First-principles data

Se2W (P63mc) | r2SCAN+rVV10 | layer electron affinity 3.67 eV | layer thickness between outermost nuclei 3.33 Å | layer strain when freed 0.0 % | layer spacing in the crystal 6.63 Å | shortest contact between layers 3.77 Å
NiSnBr6 (P-31c) | r2SCAN+U+rVV10 | layer electron affinity 4.87 eV | layer net moment 2 μB per formula unit | layer thickness between outermost nuclei 2.99 Å | layer strain when freed 0.2 % | layer spacing in the crystal 6.20 Å | shortest contact between layers 3.83 Å
S2W (P-6m2) | r2SCAN+rVV10 | layer electron affinity 3.98 eV | layer thickness between outermost nuclei 3.12 Å | layer strain when freed 0.0 % | layer spacing in the crystal 6.44 Å | shortest contact between layers 3.62 Å
F4Sn (I4/mmm) | r2SCAN+rVV10 | layer electron affinity 6.08 eV | layer thickness between outermost nuclei 3.74 Å | layer strain when freed 0.7 % | layer spacing in the crystal 3.84 Å | shortest contact between layers 2.81 Å
AuF6Ti (P-1) | r2SCAN+U+rVV10 | layer electron affinity 6.89 eV | layer thickness between outermost nuclei 2.74 Å | layer spacing in the crystal 3.97 Å | shortest contact between layers 2.66 Å
CuPd3O8 (C2/m) | r2SCAN+rVV10 | layer electron affinity 7.61 eV | layer thickness between outermost nuclei 2.07 Å | layer spacing in the crystal 4.24 Å | shortest contact between layers 2.86 Å
C30H28Co2N6O10 (P-1) | r2SCAN+rVV10 | layer electron affinity 2.45 eV | layer thickness between outermost nuclei 6.14 Å | layer spacing in the crystal 4.85 Å | shortest contact between layers 1.82 Å
HgO8Te2U (C2/m) | r2SCAN+rVV10 | layer electron affinity 3.05 eV | layer thickness between outermost nuclei 4.77 Å | layer spacing in the crystal 5.82 Å | shortest contact between layers 2.88 Å
CoI2 (P-3m1) | r2SCAN+U+rVV10 | layer electron affinity 4.21 eV | layer net moment 3 μB per formula unit | layer thickness between outermost nuclei 3.14 Å | layer strain when freed 0.0 % | layer spacing in the crystal 6.64 Å | shortest contact between layers 4.21 Å
HfO8W2 (P-3m1) | r2SCAN+rVV10 | layer electron affinity 4.96 eV | layer thickness between outermost nuclei 6.93 Å | layer strain when freed -0.2 % | layer spacing in the crystal 5.62 Å | shortest contact between layers 3.12 Å
ordered Ga0.5Al0.5F2 (C2/m) | r2SCAN+rVV10 | layer electron affinity 1.70 eV | layer thickness between outermost nuclei 5.77 Å | layer spacing in the crystal 6.29 Å | shortest contact between layers 2.91 Å
F3OSb (P-1) | r2SCAN+rVV10 | layer electron affinity 6.05 eV | layer thickness between outermost nuclei 4.37 Å | layer spacing in the crystal 4.77 Å | shortest contact between layers 2.67 Å